orthorhombic TiLa2O5, interstitial H atom (H_i) by DFT-HSE06 -> transition level above valence band (+1/-1) 3.43 eV, transition level below conduction band (+1/-1) 1.69 eV
InGeS3 [P-31m], vacancy on the In sublattice (VIn) by r2SCAN+rVV10 with HSE06 band edges (remark: further charges may be stable) -> unpaired electrons (charge +1) 0.00, unpaired electrons (charge 0) 1, unpaired electrons (charge -2) 1, unpaired electrons (charge -3) 0.00
Pt0.048Hf0.952Se2 [P-3m1], chemically disordered alloy by r2SCAN+rVV10 -> mean nearest neighbour distances (Hf–Se) 2.67 Å, mean nearest neighbour distances (Pt–Se) 2.56 Å
TcP3 [Pnma], (011) slab, top layer P, then TcP2 by DFT-r2SCAN -> tensile surface stress averaged over directions 0.4 N/m
C6H6CdN10O2S [P-1], (101) slab, top layer 2 O (out of C2H2O2N), then S (out of NS), N (out of NS), N, HN2, C2H2N (out of C2H2O2N) and CHN by r2SCAN+rVV10 -> filled surface states above valence top 0.66 eV, tensile surface stress averaged over directions 0.0 N/m
Ca0.743Pb0.257Te [Fm-3m], chemically disordered alloy by DFT-HSE06 -> calculated band gap 2.79 eV
Bi0.5Tb1.5S3 [Pnma], random alloy by r2SCAN+rVV10 -> mean nearest neighbour distances (Bi–S) 2.87 Å, mean nearest neighbour distances (Tb–S) 2.82 Å
cubic magnesium phosphide, Al at the Mg position (AlMg), in the growth that favours it most by r2SCAN with HSE06 band edges -> formation energy with Fermi level in mid gap 0.00 eV
tetragonal tin monoxide, As hopping between interstitial positions, 1- charge state by DFT-HSE06 -> migration barrier (within the (0 0 1) plane) 0.97 eV
Y7Pd2Se2 [Imm2], (010) surface, ending in half a plane of YSe2 over Y by DFT-r2SCAN -> surface energy 0.85 J/m²
delafossite AgYbO2, (01-15) slab, top layer a half layer of Ag, then O by DFT-r2SCAN -> surface energy 1.03 J/m²
ZnTe, K migration by the interstitial mechanism, zinc-blende, charge +1 by RPA+ on r2SCAN's orbitals (remark: The lowest form's or the saddle's largest moves, in the smaller cell and then in HSE06, add up to over 0.8 Å, so HSE06's value is less sure; this method missed its lab check) -> migration barrier (in all three dimensions) 1.09 eV
K3SeO4F [I4/mcm], vacancy on the F sublattice (VF), in the growth that favours it most by r2SCAN with HSE06 band edges (remark: further charges may be stable) -> formation energy with Fermi level at valence band top (charge +1) -3.94 eV
Cs2CrO4 (cesium chromate) [Pnma], (001) slab, top layer Cs, then 2 O, from the bulk band edges by DFT-r2SCAN -> electron affinity 2.05 eV
Ba2LaInSe4 [P2/m], (111) surface, ending in Se over Ba2LaInSe2, from the bulk band edges by DFT-HSE06 -> electron affinity 2.90 eV
SiP2O7 [P63/m], Si vacancy by r2SCAN with HSE06 band edges -> transition level above valence band (-3/-4) 5.59 eV, transition level below conduction band (-3/-4) 2.60 eV
boron oxide-II, (010) slab, top layer O, then B, from the bulk band edges by DFT-r2SCAN -> ionization potential 8.27 eV
ZnCo2Y6 [Immm], (100) slab, top layer Y, then Y and Y2Co2Zn by DFT-r2SCAN -> outer atoms move out from slab middle (Y) -0.45 Å
Pt3PdTe8 [C2/m] by r2SCAN+rVV10 -> exfoliation energy 29.9 meV/Å², exfoliation energy 142 meV/atom, layer ionisation energy 4.86 eV
SrP3 [C2/m], vacancy on the Sr sublattice (VSr), site 4i at 0.04 0 0.24, in the growth that favours it most by r2SCAN with HSE06 band edges (remark: further charges may be stable) -> formation energy with Fermi level in mid gap 0.94 eV
Sn2Y [Cmcm], (021) slab, top layer Sn, then Sn and Y by DFT-r2SCAN -> outer atoms move out from slab middle (Sn) 0.02 Å
AlZnAg2F7 [Imma], (001) slab, top layer 4 F, then Ag2Al2, from the bulk band edges by DFT-HSE06 -> ionization potential 7.50 eV
VNp2Cl8 [C2/m] by DFT-HSE06 -> calculated layer band gap 3.06 eV
Ruddlesden-Popper HfSr2O4 [I4/mmm], interstitial H atom (H_i), in the growth that favours it most by r2SCAN with HSE06 band edges (remark: The perfect crystal gains by a distortion that a defect or a carrier set off in another calculation, so it is probably unstable at 0 K, and these numbers are for the undistorted form) -> formation energy with Fermi level in mid gap 0.77 eV